Relaxed structures from a DFT study of SiH4 adsorbed on Si-terminated tetragonal WSi2(112) precovered with 7.2 Si per nm²

They can include metastable forms and reference structures, such as a clean host or a free molecule. Learned potentials proposed many of the starting structures, and made any amorphous part.

A slab (H4Si70W24), relaxed in rev-vdW-DF2 with the first 48 atoms held:
98
Lattice="12.8777 0 0 -3.2607 9.6582 0 0 0 27.5" pbc="T T F"
Si 3.079 3.092 6
Si 9.518 3.092 6
Si -0.154 6.311 6
Si 6.285 6.311 6
Si 3.051 9.531 6
Si 9.49 9.531 6
Si 5.51 2.3 6.67
Si 11.949 2.3 6.67
Si 2.276 5.519 6.67
Si 8.715 5.519 6.67
Si -0.957 8.739 6.67
Si 5.482 8.739 6.67
W 1.479 1.485 7.322
W 7.918 1.485 7.322
W 4.685 4.705 7.322
W 11.124 4.705 7.322
W 1.451 7.924 7.322
W 7.89 7.924 7.322
Si 3.887 0.671 7.973
Si 10.326 0.671 7.973
Si 0.654 3.89 7.973
Si 7.093 3.89 7.973
Si 3.86 7.109 7.973
Si 10.299 7.109 7.973
Si 3.085 3.098 8.643
Si 9.524 3.098 8.643
Si -0.148 6.317 8.643
Si 6.29 6.317 8.643
Si 3.057 9.537 8.643
Si 9.496 9.537 8.643
W 5.493 2.283 9.294
W 11.932 2.283 9.294
W 2.26 5.503 9.294
W 8.699 5.503 9.294
W -0.973 8.722 9.294
W 5.465 8.722 9.294
Si 1.462 1.468 9.946
Si 7.901 1.468 9.946
Si 4.668 4.688 9.946
Si 11.107 4.688 9.946
Si 1.435 7.907 9.946
Si 7.874 7.907 9.946
Si 3.893 0.676 10.616
Si 10.332 0.676 10.616
Si 0.66 3.896 10.616
Si 7.099 3.896 10.616
Si 3.866 7.115 10.616
Si 10.304 7.115 10.616
W 3.073 3.083 11.312
W 9.499 3.091 11.286
W -0.164 6.303 11.281
W 6.294 6.311 11.28
W 3.044 9.526 11.313
W 9.488 9.53 11.307
Si 5.476 2.268 11.935
Si 11.945 2.304 11.924
Si 2.285 5.511 11.984
Si 8.688 5.497 11.981
Si -0.977 8.698 11.988
Si 5.463 8.73 11.991
Si 7.9 1.468 12.543
Si 11.101 4.684 12.541
Si 1.486 1.486 12.568
Si 4.642 4.68 12.624
Si 1.48 7.9 12.592
Si 7.874 7.931 12.563
W 3.892 0.652 13.226
W 10.354 0.765 13.2
W 0.646 3.928 13.176
W 7.079 3.867 13.217
W 3.95 7.106 13.179
W 10.303 7.13 13.276
Si -0.188 6.283 13.8
Si 6.289 6.271 13.826
Si 9.511 3.145 13.855
Si 9.492 9.499 13.868
Si 3.009 3.078 13.981
Si 3.05 9.503 13.996
Si 5.39 2.377 14.539
Si 12.141 2.173 14.553
Si -0.93 8.604 14.816
Si 6.175 8.725 14.869
Si 7.959 1.601 15.018
Si 10.516 5.086 14.991
Si 1.747 5.197 15.106
Si 8.164 7.417 15.104
Si 1.281 7.79 15.139
Si 1.766 1.206 15.168
Si 8.098 5.047 15.362
Si 4.049 5.85 15.376
Si -0.309 4.047 15.874
Si 5.902 4.236 15.852
Si 4.01 8.238 15.852
H 4.296 0.681 16.87
H 3.693 2.719 18.051
Si 4.36 1.391 18.184
H 5.788 1.579 18.569
H 3.653 0.578 19.216

A slab (H4Si70W24), relaxed in rev-vdW-DF2 with the first 48 atoms held:
98
Lattice="12.8777 0 0 -3.2607 9.6582 0 0 0 27.5" pbc="T T F"
Si 3.079 3.092 6
Si 9.518 3.092 6
Si -0.154 6.311 6
Si 6.285 6.311 6
Si 3.051 9.531 6
Si 9.49 9.531 6
Si 5.51 2.3 6.67
Si 11.949 2.3 6.67
Si 2.276 5.519 6.67
Si 8.715 5.519 6.67
Si -0.957 8.739 6.67
Si 5.482 8.739 6.67
W 1.479 1.485 7.322
W 7.918 1.485 7.322
W 4.685 4.705 7.322
W 11.124 4.705 7.322
W 1.451 7.924 7.322
W 7.89 7.924 7.322
Si 3.887 0.671 7.973
Si 10.326 0.671 7.973
Si 0.654 3.89 7.973
Si 7.093 3.89 7.973
Si 3.86 7.109 7.973
Si 10.299 7.109 7.973
Si 3.085 3.098 8.643
Si 9.524 3.098 8.643
Si -0.148 6.317 8.643
Si 6.29 6.317 8.643
Si 3.057 9.537 8.643
Si 9.496 9.537 8.643
W 5.493 2.283 9.294
W 11.932 2.283 9.294
W 2.26 5.503 9.294
W 8.699 5.503 9.294
W -0.973 8.722 9.294
W 5.465 8.722 9.294
Si 1.462 1.468 9.946
Si 7.901 1.468 9.946
Si 4.668 4.688 9.946
Si 11.107 4.688 9.946
Si 1.435 7.907 9.946
Si 7.874 7.907 9.946
Si 3.893 0.676 10.616
Si 10.332 0.676 10.616
Si 0.66 3.896 10.616
Si 7.099 3.896 10.616
Si 3.866 7.115 10.616
Si 10.304 7.115 10.616
W 3.072 3.083 11.312
W 9.499 3.091 11.286
W -0.164 6.303 11.281
W 6.294 6.311 11.28
W 3.044 9.526 11.313
W 9.488 9.53 11.307
Si 5.476 2.268 11.935
Si 11.945 2.304 11.924
Si 2.285 5.511 11.984
Si 8.688 5.497 11.981
Si -0.977 8.698 11.988
Si 5.463 8.73 11.991
Si 7.9 1.468 12.543
Si 11.101 4.684 12.541
Si 1.486 1.486 12.568
Si 4.642 4.68 12.624
Si 1.48 7.9 12.592
Si 7.874 7.932 12.563
W 3.892 0.651 13.226
W 10.354 0.765 13.2
W 0.646 3.928 13.175
W 7.078 3.867 13.217
W 3.95 7.106 13.178
W 10.303 7.13 13.275
Si -0.187 6.284 13.8
Si 6.289 6.272 13.825
Si 9.511 3.146 13.856
Si 9.491 9.498 13.868
Si 3.009 3.078 13.981
Si 3.051 9.502 13.996
Si 5.391 2.376 14.539
Si 12.143 2.171 14.553
Si -0.93 8.605 14.816
Si 6.172 8.726 14.868
Si 7.961 1.6 15.018
Si 10.513 5.088 14.99
Si 1.747 5.196 15.105
Si 8.163 7.418 15.104
Si 1.281 7.792 15.138
Si 1.767 1.207 15.17
Si 8.094 5.048 15.362
Si 4.049 5.849 15.375
Si -0.312 4.049 15.87
Si 5.899 4.234 15.855
Si 4.009 8.237 15.853
H 4.282 0.684 16.849
Si 4.478 1.306 18.193
H 3.815 2.643 18.212
H 5.937 1.461 18.451
H 3.865 0.428 19.232

A slab (H4Si70W24), relaxed in rev-vdW-DF2 with the first 48 atoms held:
98
Lattice="12.8777 0 0 -3.2607 9.6582 0 0 0 27.5" pbc="T T F"
Si 3.079 3.092 6
Si 9.518 3.092 6
Si -0.154 6.311 6
Si 6.285 6.311 6
Si 3.051 9.531 6
Si 9.49 9.531 6
Si 5.51 2.3 6.67
Si 11.949 2.3 6.67
Si 2.276 5.519 6.67
Si 8.715 5.519 6.67
Si -0.957 8.739 6.67
Si 5.482 8.739 6.67
W 1.479 1.485 7.322
W 7.918 1.485 7.322
W 4.685 4.705 7.322
W 11.124 4.705 7.322
W 1.451 7.924 7.322
W 7.89 7.924 7.322
Si 3.887 0.671 7.973
Si 10.326 0.671 7.973
Si 0.654 3.89 7.973
Si 7.093 3.89 7.973
Si 3.86 7.109 7.973
Si 10.299 7.109 7.973
Si 3.085 3.098 8.643
Si 9.524 3.098 8.643
Si -0.148 6.317 8.643
Si 6.29 6.317 8.643
Si 3.057 9.537 8.643
Si 9.496 9.537 8.643
W 5.493 2.283 9.294
W 11.932 2.283 9.294
W 2.26 5.503 9.294
W 8.699 5.503 9.294
W -0.973 8.722 9.294
W 5.465 8.722 9.294
Si 1.462 1.468 9.946
Si 7.901 1.468 9.946
Si 4.668 4.688 9.946
Si 11.107 4.688 9.946
Si 1.435 7.907 9.946
Si 7.874 7.907 9.946
Si 3.893 0.676 10.616
Si 10.332 0.676 10.616
Si 0.66 3.896 10.616
Si 7.099 3.896 10.616
Si 3.866 7.115 10.616
Si 10.304 7.115 10.616
W 3.073 3.083 11.312
W 9.499 3.091 11.286
W -0.164 6.303 11.281
W 6.294 6.311 11.28
W 3.044 9.526 11.313
W 9.488 9.53 11.307
Si 5.476 2.268 11.934
Si 11.945 2.304 11.923
Si 2.285 5.511 11.984
Si 8.688 5.498 11.981
Si -0.977 8.698 11.988
Si 5.463 8.729 11.991
Si 7.9 1.468 12.544
Si 11.101 4.684 12.541
Si 1.486 1.486 12.569
Si 4.642 4.68 12.623
Si 1.48 7.901 12.591
Si 7.874 7.932 12.564
W 3.892 0.652 13.226
W 10.354 0.765 13.2
W 0.646 3.928 13.175
W 7.079 3.867 13.218
W 3.949 7.106 13.178
W 10.303 7.13 13.276
Si -0.187 6.283 13.8
Si 6.289 6.271 13.826
Si 9.511 3.146 13.855
Si 9.494 9.5 13.868
Si 3.009 3.078 13.981
Si 3.051 9.503 13.997
Si 5.389 2.377 14.538
Si 12.141 2.173 14.552
Si -0.925 8.605 14.815
Si 6.178 8.725 14.87
Si 7.961 1.6 15.017
Si 10.517 5.086 14.991
Si 1.748 5.197 15.105
Si 8.165 7.415 15.103
Si 1.285 7.788 15.138
Si 1.771 1.207 15.172
Si 8.097 5.045 15.362
Si 4.05 5.848 15.375
Si -0.308 4.046 15.873
Si 5.901 4.233 15.856
Si 4.012 8.236 15.851
H 4.301 0.656 16.849
Si 4.594 1.236 18.196
H 3.936 2.571 18.3
H 6.068 1.383 18.355
H 4.054 0.326 19.247

A slab (H4Si70W24), relaxed in rev-vdW-DF2 with the first 48 atoms held:
98
Lattice="12.8777 0 0 -3.2607 9.6582 0 0 0 27.5" pbc="T T F"
Si 3.079 3.092 6
Si 9.518 3.092 6
Si -0.154 6.311 6
Si 6.285 6.311 6
Si 3.051 9.531 6
Si 9.49 9.531 6
Si 5.51 2.3 6.67
Si 11.949 2.3 6.67
Si 2.276 5.519 6.67
Si 8.715 5.519 6.67
Si -0.957 8.739 6.67
Si 5.482 8.739 6.67
W 1.479 1.485 7.322
W 7.918 1.485 7.322
W 4.685 4.705 7.322
W 11.124 4.705 7.322
W 1.451 7.924 7.322
W 7.89 7.924 7.322
Si 3.887 0.671 7.973
Si 10.326 0.671 7.973
Si 0.654 3.89 7.973
Si 7.093 3.89 7.973
Si 3.86 7.109 7.973
Si 10.299 7.109 7.973
Si 3.085 3.098 8.643
Si 9.524 3.098 8.643
Si -0.148 6.317 8.643
Si 6.29 6.317 8.643
Si 3.057 9.537 8.643
Si 9.496 9.537 8.643
W 5.493 2.283 9.294
W 11.932 2.283 9.294
W 2.26 5.503 9.294
W 8.699 5.503 9.294
W -0.973 8.722 9.294
W 5.465 8.722 9.294
Si 1.462 1.468 9.946
Si 7.901 1.468 9.946
Si 4.668 4.688 9.946
Si 11.107 4.688 9.946
Si 1.435 7.907 9.946
Si 7.874 7.907 9.946
Si 3.893 0.676 10.616
Si 10.332 0.676 10.616
Si 0.66 3.896 10.616
Si 7.099 3.896 10.616
Si 3.866 7.115 10.616
Si 10.304 7.115 10.616
W 3.073 3.082 11.311
W 9.499 3.092 11.287
W -0.165 6.303 11.281
W 6.294 6.31 11.279
W 3.043 9.525 11.31
W 9.489 9.531 11.309
Si 5.475 2.267 11.937
Si 11.945 2.305 11.924
Si 2.286 5.512 11.983
Si 8.687 5.497 11.982
Si -0.977 8.698 11.989
Si 5.463 8.729 11.992
Si 7.899 1.467 12.538
Si 11.101 4.685 12.542
Si 1.487 1.488 12.571
Si 4.643 4.68 12.622
Si 1.48 7.9 12.591
Si 7.873 7.932 12.563
W 3.894 0.651 13.231
W 10.354 0.765 13.198
W 0.647 3.931 13.174
W 7.078 3.865 13.221
W 3.95 7.105 13.177
W 10.301 7.13 13.275
Si -0.189 6.285 13.801
Si 6.289 6.272 13.825
Si 9.513 3.144 13.858
Si 9.489 9.499 13.871
Si 3.008 3.08 13.976
Si 3.054 9.499 13.99
Si 5.379 2.381 14.545
Si -0.73 2.175 14.554
Si -0.933 8.604 14.819
Si 6.185 8.73 14.874
Si 7.951 1.592 15.003
Si 10.517 5.087 14.992
Si 1.757 5.204 15.099
Si 8.167 7.415 15.104
Si 1.28 7.794 15.136
Si 1.767 1.208 15.176
Si 8.096 5.047 15.36
Si 4.058 5.854 15.377
Si -0.301 4.053 15.87
Si 5.902 4.231 15.866
Si 4.018 8.24 15.851
H 10.592 0.753 17.038
H 9.893 3.016 17.607
Si 10.131 1.645 18.146
H 8.866 1.108 18.723
H 11.187 1.701 19.197

A slab (H4Si70W24), relaxed in rev-vdW-DF2 with the first 48 atoms held:
98
Lattice="12.8777 0 0 -3.2607 9.6582 0 0 0 27.5" pbc="T T F"
Si 3.079 3.092 6
Si 9.518 3.092 6
Si -0.154 6.311 6
Si 6.285 6.311 6
Si 3.051 9.531 6
Si 9.49 9.531 6
Si 5.51 2.3 6.67
Si 11.949 2.3 6.67
Si 2.276 5.519 6.67
Si 8.715 5.519 6.67
Si -0.957 8.739 6.67
Si 5.482 8.739 6.67
W 1.479 1.485 7.322
W 7.918 1.485 7.322
W 4.685 4.705 7.322
W 11.124 4.705 7.322
W 1.451 7.924 7.322
W 7.89 7.924 7.322
Si 3.887 0.671 7.973
Si 10.326 0.671 7.973
Si 0.654 3.89 7.973
Si 7.093 3.89 7.973
Si 3.86 7.109 7.973
Si 10.299 7.109 7.973
Si 3.085 3.098 8.643
Si 9.524 3.098 8.643
Si -0.148 6.317 8.643
Si 6.29 6.317 8.643
Si 3.057 9.537 8.643
Si 9.496 9.537 8.643
W 5.493 2.283 9.294
W 11.932 2.283 9.294
W 2.26 5.503 9.294
W 8.699 5.503 9.294
W -0.973 8.722 9.294
W 5.465 8.722 9.294
Si 1.462 1.468 9.946
Si 7.901 1.468 9.946
Si 4.668 4.688 9.946
Si 11.107 4.688 9.946
Si 1.435 7.907 9.946
Si 7.874 7.907 9.946
Si 3.893 0.676 10.616
Si 10.332 0.676 10.616
Si 0.66 3.896 10.616
Si 7.099 3.896 10.616
Si 3.866 7.115 10.616
Si 10.304 7.115 10.616
W 3.073 3.083 11.312
W 9.499 3.091 11.286
W -0.164 6.303 11.281
W 6.294 6.311 11.28
W 3.044 9.526 11.313
W 9.488 9.53 11.307
Si 5.476 2.268 11.935
Si 11.945 2.304 11.923
Si 2.285 5.511 11.984
Si 8.688 5.498 11.981
Si -0.977 8.698 11.988
Si 5.463 8.73 11.991
Si 7.9 1.468 12.543
Si 11.101 4.684 12.541
Si 1.486 1.486 12.569
Si 4.642 4.68 12.623
Si 1.48 7.9 12.591
Si 7.874 7.932 12.564
W 3.892 0.652 13.226
W 10.354 0.765 13.2
W 0.646 3.928 13.175
W 7.079 3.867 13.217
W 3.95 7.106 13.178
W 10.303 7.13 13.276
Si -0.187 6.283 13.8
Si 6.289 6.271 13.826
Si 9.511 3.146 13.855
Si 9.492 9.5 13.868
Si 3.009 3.079 13.982
Si 3.05 9.503 13.996
Si 5.391 2.377 14.539
Si 12.141 2.173 14.553
Si -0.928 8.605 14.815
Si 6.176 8.726 14.87
Si 7.961 1.6 15.017
Si 10.519 5.085 14.992
Si 1.747 5.197 15.106
Si 8.165 7.416 15.104
Si 1.283 7.789 15.138
Si 1.769 1.207 15.171
Si 8.098 5.046 15.361
Si 4.049 5.848 15.374
Si -0.306 4.045 15.875
Si 5.903 4.235 15.854
Si 4.011 8.236 15.851
H 4.264 0.7 16.845
Si 4.554 1.27 18.197
H 3.923 2.619 18.298
H 6.029 1.386 18.372
H 3.983 0.369 19.239
